4H-SiC, vanadium atom occupying a Si lattice site neighboring a F atom occupying a C lattice site, 4H polytype, charge -1, spin 3/2, on the hexagonal site of Si and the quasi-cubic site of C, about Cs symmetry, nucleus: V with 1 F at 1.97 Å and 3 C at 2.04 to 2.13 Å, part of the defect and with the most spin by DD-PBE0 on HSE06 geometries → spin density integrated over the atom's Voronoi cell 2.184 electrons
β-Ga2O3, Li atom occupying a Ga lattice site neighboring a F atom occupying an O lattice site, charge +1, spin 1, on the Ga site with 4 O at a mean 1.84 Å and the O site with 3 Ga at a mean 1.91 Å, about Cs symmetry, nucleus: F with 1 Li at 1.88 Å and 2 Ga at 2.04 Å, part of the defect, 3.02 Å from the atom with the most spin by r2SCAN on HSE06 geometries → spin density integrated over the atom's Voronoi cell 0.002 electrons
beta-Si3N4 (space group P63/m), Tc on Si's site, charge -2, spin 1/2, about C1 symmetry, nucleus: Si with 4 N at 1.65 to 1.78 Å, 2.6 Å from the atom with the most spin by DD-PBE0 on HSE06 geometries → spin density integrated over the atom's Voronoi cell -0.005 electrons
monoclinic HfO2, Si atom occupying a Hf lattice site neighboring a Lu atom occupying a Hf lattice site, charge 0, spin 1/2, about C1 symmetry, nucleus: Lu with 7 O at 2.13 to 2.85 Å, part of the defect, 4.64 Å from the atom with the most spin by PBEsol on HSE06 geometries (remark: a lower, rearranged state exists) → spin density integrated over the atom's Voronoi cell 0.005 electrons
cubic Y2O3 (space group Ia-3), F on O's site next to N on O's site, charge -1, spin 1/2, about C1 symmetry, nucleus: F with 4 Y at 2.30 to 2.46 Å, part of the defect, 2.32 Å from the atom with the most spin by HSE (remark: this charge is never the stable one) → spin density integrated over the atom's Voronoi cell 0.096 electrons, l = 0 projected spin population in the atom's PAW sphere 0.002 electrons, N_p↑ − N_p↓ in the atom's PAW sphere 0.011 electrons
ordered Hf0.5Zr0.5O2 (space group Pc), Ta atom occupying a Hf lattice site neighboring a Sc atom occupying a Hf lattice site, polar orthorhombic phase, Hf and Zr in alternate (001) planes, charge -1, spin 1/2, about C1 symmetry, nucleus: Ta with 7 O at 2.04 to 2.28 Å, part of the defect and with the most spin by r2SCAN on HSE06 geometries → spin density integrated over the atom's Voronoi cell 0.642 electrons
zinc-blende GaAs (space group F-43m), As vacancy neighboring a Be atom occupying a Ga lattice site, charge -1, spin 1/2, about Cs symmetry, nucleus: Ga with 3 As at 2.51 to 2.64 Å and 1 Ga at 2.85 Å, 3.55 Å from the atom with the most spin, mean of 2 alike by PBEsol on HSE06 geometries (remark: this charge is never the stable one) → spin density integrated over the atom's Voronoi cell 0.045 electrons
hexagonal La2O3 (space group P-3m1), Al on La's site next to Al on La's site, charge +1, spin 1/2, about C1 symmetry, nucleus: La with 7 O at 2.35 to 2.88 Å, 2.75 Å from the atom with the most spin, mean of 2 alike by DD-PBE0 on HSE06 geometries → spin density integrated over the atom's Voronoi cell -0.004 electrons
rutile TiO2 (space group P4_2/mnm), Co atom occupying a Ti lattice site, charge 0, spin 1/2, about C1 symmetry, nucleus: Co with 6 O at 1.85 to 1.91 Å, part of the defect and with the most spin by HSE (remark: a lower, rearranged state exists) → spin density integrated over the atom's Voronoi cell 1.044 electrons, l = 0 projected spin population in the atom's PAW sphere 0.006 electrons, N_p↑ − N_p↓ in the atom's PAW sphere 0.013 electrons, d-orbital spin population in the atom's PAW sphere 1.019 electrons
Si2N2O (space group Cmc2_1), Cr atom occupying a Si lattice site, charge +1, spin 1/2, about C1 symmetry, nucleus: Si with 1 O at 1.61 Å and 3 N at 1.71 to 1.76 Å, 3.07 Å from the atom with the most spin by DD-PBE0 on HSE06 geometries → spin density integrated over the atom's Voronoi cell 0.003 electrons
zinc-blende GaP, Ga vacancy neighboring an O atom occupying a P lattice site, charge -1, spin 1/2, about C1 symmetry, nucleus: Ga with 4 P at 2.33 to 2.38 Å, 2.33 Å from the atom with the most spin by PBEsol on HSE06 geometries → spin density integrated over the atom's Voronoi cell 0.009 electrons
c-BN, Mg atom occupying a B lattice site neighboring a Mg atom occupying a B lattice site, charge -1, spin 1/2, about C2v symmetry, nucleus: B with 4 N at 1.46 to 1.60 Å, 1.46 Å from the atom with the most spin, mean of 2 alike by r2SCAN on HSE06 geometries → spin density integrated over the atom's Voronoi cell -0.008 electrons
HfSiO4 (space group I41/amd), Al on Si's site next to Si on Hf's site, charge 0, spin 1/2, about C1 symmetry, nucleus: Al with 4 O at 1.73 to 1.87 Å, part of the defect, 1.87 Å from the atom with the most spin by PBEsol on HSE06 geometries (remark: a lower, rearranged state exists) → spin density integrated over the atom's Voronoi cell 0.000 electrons
Ge-I, substitutional Si atom neighboring a substitutional S atom, at the measured lattice, charge +1, spin 1/2, about Cs symmetry, nucleus: Ge with 4 Ge at 2.44 to 2.45 Å, 6.09 Å from the atom with the most spin by PBEsol on HSE06 geometries → spin density integrated over the atom's Voronoi cell 0.019 electrons
zircon-type ZrSiO4, Al atom occupying a Si lattice site, charge 0, spin 1/2, about Cs symmetry, nucleus: Si with 4 O at 1.62 to 1.63 Å, 3.3 Å from the atom with the most spin by r2SCAN on HSE06 geometries (remark: a lower, rearranged state exists) → spin density integrated over the atom's Voronoi cell -0.001 electrons
monoclinic ZrO2, Nb atom occupying a Zr lattice site neighboring a N atom occupying an O lattice site, charge -1, spin 1/2, on the O site with 4 Zr at a mean 2.21 Å, about C1 symmetry, nucleus: Nb with 6 O at 2.03 to 2.28 Å and 1 N at 2.04 Å, part of the defect and with the most spin by DD-PBE0 on HSE06 geometries → spin density integrated over the atom's Voronoi cell 0.755 electrons
C (space group Fd-3m), Al on C's site next to Be on C's site, charge 0, spin 1/2, about Cs symmetry, nucleus: C with 3 C at 1.50 to 1.53 Å and 1 Al at 1.87 Å, 2.78 Å from the atom with the most spin, mean of 2 alike by r2SCAN on HSE06 geometries → spin density integrated over the atom's Voronoi cell 0.071 electrons
zinc-blende Si0.5Ge0.5, Cd atom occupying a Si lattice site, an ordered alloy, charge 0, spin 1, about C3v symmetry, nucleus: Si with 4 Ge at 2.37 to 2.41 Å, 4.79 Å from the atom with the most spin, mean of 3 alike by r2SCAN on HSE06 geometries (remark: the ground state is unsure; probably depends on the cell's size) → spin density integrated over the atom's Voronoi cell 0.015 electrons
α-quartz GeO2 (space group P3_121), Y atom occupying a Ge lattice site neighboring a P atom occupying a Ge lattice site, charge +1, spin 1/2, about C1 symmetry, nucleus: Y with 6 O at 2.04 to 3.00 Å, part of the defect, 2.48 Å from the atom with the most spin by r2SCAN on HSE06 geometries (remark: a lower, rearranged state exists) → spin density integrated over the atom's Voronoi cell -0.009 electrons
corundum (Al2O3), Ru atom occupying an Al lattice site, charge +1, spin 1, about C1 symmetry, nucleus: Ru with 6 O at 1.93 to 1.99 Å, part of the defect and with the most spin by HSE → spin density integrated over the atom's Voronoi cell 1.565 electrons, l = 0 projected spin population in the atom's PAW sphere 0.007 electrons, N_p↑ − N_p↓ in the atom's PAW sphere 0.008 electrons, d-orbital spin population in the atom's PAW sphere 1.523 electrons, f component of the site's PAW-sphere spin magnetisation 0.001 electrons
Si-I, substitutional Sb atom neighboring a substitutional S atom, charge 0, spin 1/2, about C3v symmetry, nucleus: Si with 4 Si at 2.34 to 2.36 Å, 5.83 Å from the atom with the most spin, mean of 3 alike by HSE (remark: the cell is far too small for this state) → spin density integrated over the atom's Voronoi cell 0.005 electrons, l = 0 projected spin population in the atom's PAW sphere 0.002 electrons, N_p↑ − N_p↓ in the atom's PAW sphere 0.001 electrons
zinc-blende InP (space group F-43m), Si on In's site next to a vacancy of P, charge +1, spin 1/2, about Cs symmetry, nucleus: P with 4 In at 2.54 to 2.59 Å, 6.62 Å from the atom with the most spin, mean of 2 alike by r2SCAN on HSE06 geometries → spin density integrated over the atom's Voronoi cell 0.019 electrons